| Formula | Space group | Theory | Result |
|---|---|---|---|
| Sr3Ga4O9 | P-1 | r²SCAN | hole mass 43° off the (010) normal 7.8 mₑ; m_h* (44° from b) 26 mₑ; effective hole mass along a direction 17° from the a axis 32 mₑ |
| C10H18CoN2O8 | P21/c | r2SCAN+rVV10 | hole effective mass along [001] 2.7 mₑ |
| C7H2Br2FN | P21/c | r2SCAN+rVV10 | effective hole mass parallel to b 3.1 mₑ; valence-band hole effective mass at an angle of 4° to c 3.9 mₑ; hole eff. mass (4° from bc-plane normal) 5.4 mₑ |
| ZnH2Se2O8 | P21/c | r²SCAN | effective hole mass along a direction 2° from the a axis 4.3 mₑ; effective hole mass parallel to b 6.6 mₑ; m* of holes at 2° from the normal to (001) 9.7 mₑ |
| BiInSn2Se5 | Cmc21 | r2SCAN+rVV10 | hole effective mass along [001] 0.58 mₑ; a-axis hole effective mass 0.73 mₑ; effective hole mass parallel to b 2.3 mₑ |
| BaAl2Si2O8 | P-3 | r²SCAN | hole effective mass m_h* in the (001) plane 23 mₑ; hole effective mass along [001] 3.5 mₑ |
| Pu3NH5 | C2/c | r²SCAN | hole effective mass along [001] 5.2 mₑ; effective hole mass parallel to b 16 mₑ |
| V2Te2O9 | P21/c | r²SCAN | effective hole mass parallel to b 1.4 mₑ; hole effective mass along [001] 1.5 mₑ; m_h* normal to the bc plane 4.0 mₑ |
| Mg2TiO2(BO3) | Pbam | r2SCAN+U | hole effective mass along [001] 9.7 mₑ |
| C28H22Cl2N2 | P-1 | r2SCAN+rVV10 | effective hole mass along a direction 18° from the a axis 3.3 mₑ; hole mass 18° off the (010) normal 7.6 mₑ; valence-band hole effective mass at an angle of 4° to c 26 mₑ |
| Li3AlMo2O6(AsO4)2 | P-1 | r²SCAN | m_h* (4° from b) 2.0 mₑ; hole eff. mass (9° from bc-plane normal) 12 mₑ; valence-band hole effective mass at an angle of 11° to c 23 mₑ |
| calcium sulfite | Ama2 | r²SCAN | effective hole mass parallel to b 1.3 mₑ; hole effective mass along [001] 3.2 mₑ |
| C14H14Cl2Zr | C2/c | r2SCAN+rVV10 | hole effective mass along [101] 1.6 mₑ; effective hole mass parallel to b 2.9 mₑ |
| RbTiBr5 | Imm2 | r2SCAN+rVV10 | a-axis hole effective mass 1.4 mₑ; effective hole mass parallel to b 2.5 mₑ; hole effective mass along [001] 6.5 mₑ |
| CaZnH4 | Cmcm | r²SCAN | hole effective mass along [001] 0.47 mₑ; effective hole mass parallel to b 0.81 mₑ; a-axis hole effective mass 2.6 mₑ |
| NaAgRe2O8 | C2/m | r2SCAN+rVV10 | a-axis hole effective mass 2.8 mₑ; effective hole mass parallel to b 5.7 mₑ; out-of-plane hole effective mass (⊥ ab) 49 mₑ |